Calculated properties

compound, space group, system, functional, magnetic moment on the Co atom [μ_B]
cubic Cu (copper), No. 225, "cobalt as a solute on the (100) face, substitutional Co on a top-layer Cu site at the step foot of unreconstructed vicinal (9 -1 1), 11.4 Å wide terraces, one Co every 7.6 Å along the [011] step direction", RPBE on rescaled PBEsol geometries, 1.7